With DFT (PBEsol), we obtain for rhombohedral Cs<sub>2</sub>KCu<sub>3</sub>As<sub>2</sub> (R-3m, no. 166) (remark: doubtful: the cell and its end members may not have kept one structure) an energy relative to the composition-weighted average of K<sub>3</sub>Cu<sub>3</sub>As<sub>2</sub> and Cs<sub>3</sub>Cu<sub>3</sub>As<sub>2</sub> in their R-3m forms of 47.68 meV/atom.